Calculated properties

gas-phase dissociative ionization e⁻ + ZnEt(CF3) → Zn(CF3) + C2H5⁺ + 2 e⁻
functional: r2SCAN-D4//ωB97X-D3(BJ)
remark: not checked against measurements
thermochemical threshold energy at 0 K: 10.93 eV

gas-phase ion-pair formation e⁻ + ZnMe(NEt2) → Zn(NEt2)⁺ + CH3⁻ + e⁻
functional: B2GP-PLYP-D3(BJ)//ωB97X-D3(BJ)
remark: not checked against measurements
thermochemical threshold energy at 0 K: 10.35 eV

gas-phase dissociative attachment (e + SiH(OSiH3) → SiH3O⁻ + SiH)
functional: B2GP-PLYP-D3(BJ)//ωB97X-D3(BJ)
remark: not checked against measurements
thermochemical threshold energy at 0 K: 2.11 eV

the gas-phase dissociative electron attachment e⁻ + InEt3 → InEt2 + C2H5⁻
functional: B2GP-PLYP-D3(BJ)//ωB97X-D3(BJ)
remark: not checked against measurements
thermochemical threshold energy at 0 K: 2.73 eV

gas-phase dissociative attachment (e + HfCl3(OCH2CF3) → OCH2CF3⁻ + HfCl3)
functional: PBE0-D3(BJ)//ωB97X-D3(BJ)
remark: not checked against measurements
thermochemical threshold energy at 0 K: 2.86 eV

gas-phase dissociative ionization e⁻ + TaF5(PMe3) → TaF5 + PMe3⁺ + 2 e⁻
functional: r2SCAN-D4//ωB97X-D3(BJ)
remark: not checked against measurements
thermochemical threshold energy at 0 K: 8.77 eV

gas-phase dissociative electron attachment e⁻ + InH3(NMe3) → InH3⁻ + NMe3
functional: r2SCAN-D4//ωB97X-D3(BJ)
remark: not checked against measurements
thermochemical threshold energy at 0 K: 0.27 eV

gas-phase dissociative electron attachment e⁻ + ZnEt2(NCMe) → ZnEt(NCMe) + C2H5⁻, NCMe: acetonitrile
functional: r2SCAN-D4//ωB97X-D3(BJ)
remark: not checked against measurements
thermochemical threshold energy at 0 K: 2.93 eV

dipolar dissociation (DD) channel e⁻ + LuH3 → H⁻ + [LuH2]⁺ + e⁻ (gas phase)
functional: PBE0-D3(BJ)//ωB97X-D3(BJ)
remark: not checked against measurements
thermochemical threshold energy at 0 K: 8.79 eV

gas-phase dissociative electron attachment e⁻ + WOCl4(NCMe) → WOCl3(NCMe) + Cl⁻, NCMe: acetonitrile
functional: PBE0-D3(BJ)//ωB97X-D3(BJ)
remark: not checked against measurements
thermochemical threshold energy at 0 K: -1.00 eV

the gas-phase ion-pair formation e⁻ + MeCpH → C5H5⁺ (SMILES [C]1=CC=CC1) + CH3⁻ + e⁻, parent molecule: 1-methylcyclopentadiene
functional: PBE0-D3(BJ)//ωB97X-D3(BJ)
remark: not checked against measurements; a ground state's spin is unsure
thermochemical threshold energy at 0 K: 12.99 eV

the gas-phase ion-pair formation e⁻ + BCl2(PH3) → BCl2⁻ + PH3⁺ + e⁻
functional: r2SCAN-D4//ωB97X-D3(BJ)
remark: not checked against measurements
thermochemical threshold energy at 0 K: 9.52 eV

dipolar dissociation (DD) channel e⁻ + GeFCl2 → F⁻ + [GeCl2]⁺ + e⁻ (gas phase)
functional: PBE0-D3(BJ)//ωB97X-D3(BJ)
remark: not checked against measurements
thermochemical threshold energy at 0 K: 9.95 eV

gas-phase dissociative ionization e⁻ + AsH2Ph → AsH2⁺ + Ph + 2 e⁻
functional: CCSD(T)//ωB97X-D3(BJ)
remark: not checked against measurements
thermochemical threshold energy at 0 K: 12.46 eV

gas-phase dissociative electron attachment e⁻ + ZrCp2Cl → ZrCp2 + Cl⁻
functional: B2GP-PLYP-D3(BJ)//ωB97X-D3(BJ)
remark: not checked against measurements
thermochemical threshold energy at 0 K: 1.82 eV

electron-impact cracking of TeOBr gas to TeO⁺ + Br + 2e⁻
functional: B2GP-PLYP-D3(BJ)//ωB97X-D3(BJ)
remark: not checked against measurements
thermochemical threshold energy at 0 K: 11.07 eV

the gas-phase dissociative electron attachment e⁻ + Cu(acac)2 → Cu(acac)⁻ + acac, acac: acetylacetonato
functional: r2SCAN-D4//ωB97X-D3(BJ)
remark: not checked against measurements
thermochemical threshold energy at 0 K: 2.95 eV

HF(g) + e⁻ → F(g) + H⁻(g)
functional: r2SCAN-D4//ωB97X-D3(BJ)
remark: not checked against measurements
thermochemical threshold energy at 0 K: 5.00 eV

the gas-phase dissociative ionization e⁻ + HfCpF2 → HfF2 + Cp⁺ + 2 e⁻
functional: ωB97M-V//ωB97X-D3(BJ)
remark: not checked against measurements; the spin-orbit correction may lower a closed shell slightly too much
thermochemical threshold energy at 0 K: 12.57 eV

gas-phase dissociative electron attachment e⁻ + TaF5(PMe3) → TaF5⁻ + PMe3
functional: B2GP-PLYP-D3(BJ)//ωB97X-D3(BJ)
remark: not checked against measurements
thermochemical threshold energy at 0 K: 0.29 eV

the gas-phase dissociative ionization e⁻ + SH(NMe2) → S(NMe2)⁺ + H + 2 e⁻
functional: B2GP-PLYP-D3(BJ)//ωB97X-D3(BJ)
remark: not checked against measurements
thermochemical threshold energy at 0 K: 10.50 eV

dissociative (e,2e) reaction of gas-phase OsCl4 leading to neutral OsCl3 and the Cl⁺ ion
functional: B2GP-PLYP-D3(BJ)//ωB97X-D3(BJ)
remark: not checked against measurements; a ground state's spin is unsure
thermochemical threshold energy at 0 K: 15.68 eV

dissociative ionization of gaseous C2F3Cl to CFCl⁺ + CF2 + 2e⁻ by electron impact, parent molecule: chlorotrifluoroethylene
functional: r2SCAN-D4//ωB97X-D3(BJ)
thermochemical threshold energy at 0 K: 13.56 eV

electron-impact cracking of NOI gas to NI⁺ + O + 2e⁻
functional: CCSD(T)//ωB97X-D3(BJ)
remark: not checked against measurements
thermochemical threshold energy at 0 K: 15.04 eV